r2SCAN meta-GGA run on KCrSeS (R3m) finished: hole mass (in the ab plane) = 2.5 m_e, hole mass (along c) = 8.3 m_e
r2SCAN+rVV10 run on C8H7BrO3 (C2/c) finished: hole mass (along c) = 2.0 m_e, hole mass (along b) = 7.5 m_e
r2SCAN+U run on Sr2Co(PO4)2 (P21/c) finished: hole mass (along c) = 25 m_e
r2SCAN meta-GGA run on Ga2SeS2 (Imm2) finished: hole mass (along a) = 0.33 m_e, hole mass (along b) = 3.3 m_e, hole mass (along c) = 3.4 m_e
r2SCAN+U run on Cs2UTeI5 (I4mm) finished: hole mass (in the ab plane) = 2.3 m_e, hole mass (along c) = 1.0 m_e
r2SCAN+rVV10 run on C6H16I2N2Pt (C2/c) finished: hole mass (at 3° from [101]) = 4.0 m_e, hole mass (along b) = 9.4 m_e, hole mass (at 13° from [10−1]) = 11 m_e
r2SCAN+rVV10 run on RaBrF (P4/nmm) finished: hole mass (in the ab plane) = 2.6 m_e, hole mass (along c) = 4.4 m_e
r2SCAN+U run on AgV2(PO4)3 (R-3c) finished: hole mass (in the ab plane) = 9.0 m_e, hole mass (along c) = 2.5 m_e